Computed values

| Compound | Symmetry | Case | Theory | Remark | Result |
|---|---|---|---|---|---|
| zinc-blende AlAs | F-43m | Zn on Al's site, charge -1 | HSE06 hybrid DFT | - | on-site force constant of Zn (in any direction) 6.7 eV/Å² |
| silicon | - | substitutional Zn, net charge -2 e | DFT (PBEsol) | - | on-site force constant of Zn (in any direction) 9.3 eV/Å² |
| rutile SnO2 | P42/mnm | Zn on Sn's site, charge -2 | DFT (PBEsol) | - | on-site force constant of Zn (softest direction) 5.3 eV/Å²; on-site force constant of Zn (intermediate direction) 7.4 eV/Å²; on-site force constant of Zn (stiffest direction) 11.4 eV/Å² |
| diamond (carbon) | - | substitutional Zn, +1 charge state with 3 unpaired e⁻ | DFT (PBEsol) | its small supercell probably lowers the symmetry; from a small supercell, whose images affect the defect strongly | on-site force constant of Zn (softest direction) 29.6 eV/Å²; on-site force constant of Zn (intermediate direction) 29.6 eV/Å²; on-site force constant of Zn (stiffest direction) 29.8 eV/Å² |
| wurtzite BeO | P63mc | Zn on Be's site, neutral | r2SCAN meta-GGA | - | on-site force constant of Zn (softest direction) 19.6 eV/Å²; on-site force constant of Zn (intermediate direction) 20.2 eV/Å²; on-site force constant of Zn (stiffest direction) 20.2 eV/Å² |
| 4H-silicon carbide | - | Zn on the Si site, 4H, Si(h) site, neutral charge state, 2 unpaired electrons | HSE06 hybrid DFT | rough, as its electronic state depends on the k-points | on-site force constant of Zn (softest direction) 7.5 eV/Å²; on-site force constant of Zn (intermediate direction) 11.6 eV/Å²; on-site force constant of Zn (stiffest direction) 13.9 eV/Å² |
| gallium nitride | - | Zn in an interstitial position, net charge +2 e | HSE06 hybrid DFT | - | on-site force constant of Zn (softest direction) 10.3 eV/Å²; on-site force constant of Zn (intermediate direction) 16.4 eV/Å²; on-site force constant of Zn (stiffest direction) 16.4 eV/Å² |
| zinc telluride | - | - | r2SCAN meta-GGA | - | on-site force constant of Zn (in any direction) 5.2 eV/Å² |
| wurtzite AlN | P63mc | interstitial Zn, neutral | r2SCAN meta-GGA | - | on-site force constant of Zn (softest direction) 10.6 eV/Å²; on-site force constant of Zn (intermediate direction) 12.2 eV/Å²; on-site force constant of Zn (stiffest direction) 26.9 eV/Å² |
| zinc-blende GeSi | - | Zn in an interstitial position, ordered approximant, zero net defect charge | DFT (PBEsol) | from a small supercell, whose images affect the defect strongly | on-site force constant of Zn (in any direction) 5.5 eV/Å² |
| c-boron nitride | - | Zn on the B site, net charge -1 e | DFT (PBEsol) | - | on-site force constant of Zn (in any direction) 29.2 eV/Å² |
| germanium | - | Zn in an interstitial position, zero net charge | r2SCAN meta-GGA | sensitive to a small gap between the defect's levels | on-site force constant of Zn (in any direction) 4.8 eV/Å² |
| gallium arsenide | - | Zn in an interstitial position, net charge +2 e | HSE06 hybrid DFT | - | on-site force constant of Zn (in any direction) 5.0 eV/Å² |
| zinc-blende aluminum phosphide | F-43m, No. 216 | Zn on the Al site, net charge -1 e | DFT (PBEsol) | - | on-site force constant of Zn (in any direction) 7.2 eV/Å² |
| cubic boron arsenide | F-43m, No. 216 | Zn in an interstitial position, net charge +2 e | HSE06 hybrid DFT | - | on-site force constant of Zn (in any direction) 11.4 eV/Å² |
| α-alumina | R-3c, No. 167 | Zn in an interstitial position, net charge +2 e | DFT (PBEsol) | - | on-site force constant of Zn (softest direction) 14.1 eV/Å²; on-site force constant of Zn (intermediate direction) 14.1 eV/Å²; on-site force constant of Zn (stiffest direction) 28.0 eV/Å² |
| zinc-blende ZnSe | F-43m | - | HSE06 hybrid DFT | - | on-site force constant of Zn (in any direction) 6.1 eV/Å² |